r2SCAN predicts that CoNiSi [C2/m] has a largest site-resolved magnetic moment of 0.87 Bohr magnetons, a magnetisation μ_0M of 0.00 T, an unsigned degree of spin polarisation at E_F of 0.00 % and an energy advantage of parallel spin alignment over the best alternative arrangement of -35 meV per magnetic atom.
r2SCAN+rVV10 predicts that a (110) slab of CaPb₄Se₅ [P4/nmm] has a VBM depth below vacuum of 4.68 eV.
r2SCAN gives a (0001) slab of Li₂Hg [P6₂22] a work function Φ of 3.63 eV.
Boltzmann equation in r2SCAN+U gives Bi₂NiO₄ [P4/ncc] (temperature: 300) a r2SCAN+U BTE lattice thermal conductivity κ_lat at 300 K, averaged over x, y and z of 6.12 W/(m K), a r2SCAN+U BTE phonon thermal conductivity κ_ph in the direction of poorest heat conduction at 300 K of 5.97 W/(m K), a lattice thermal conductivity anisotropy κ_max/κ_min at 300 K (r2SCAN+U, BTE) of 1.08, an average frequency-normalised phonon broadening at 300 K from r2SCAN+U Boltzmann transport calculations of 1.95 % and a proportion of κ_lat due to intermode phonon tunnelling at 300 K (Boltzmann transport, r²SCAN+U) of 5.35 %.
r2SCAN predicts that Ba₃LaAgMn₂O₉ [P321] has a V/N of 14.5 Å³/atom.
HSE06 predicts that BaAgBiSe₃ [P2₁/m] has a computed energy band gap of 1.58 eV.
r2SCAN gives Fe₂TaSi [Fm3̄m] an E_f of -0.29 eV per atom.
r2SCAN gives Ba₂Os₃IrB₄ [P4̄m2] a density of 9.81 g/cm³, an energy relative to the most stable decomposition products of -1 meV/atom, an energy of cohesion of 6.38 eV per atom and a DOS(E_F) of 0.52 per eV per atom.
anisotropic Eliashberg theory in r2SCAN predicts that Ti₃Rh₃SiP₂ [P6̄2m] (spin-orbit: if heavy) has a T_c (anisotropic Eliashberg, r2SCAN, any SOC correction included) of 5.5 K.
HSE06 predicts that CaRh2O4 [Pnma] has a lattice contribution to the a-axis thermal conductivity at 300 K (HSE06 + BTE) of 10.34 W/(m K), a lattice thermal conductivity along the b axis at 300 K from the Boltzmann transport equation with HSE06 of 40.26 W/(m K), a c-axis κ_l at T = 300 K obtained by solving the BTE at the HSE06 level of 13.79 W/(m K), a Λ_50 at 300 K (phonon BTE, HSE06) of 52.3 nm, an average isotopically pure lattice thermal conductivity at 300 K (BTE, HSE06) of 21.74 W/(m K) and a HSE06-BTE ratio of four-phonon to total scattering for heat-conducting modes at T = 300 K of 10.5 %.
r2SCAN+U gives Ni₄O₃(O₂) [R3̄m] a V/N of 9.2 Å³/atom.
r2SCAN predicts that VMo₂ [P3̄m1] has a compression modulus of 250 GPa.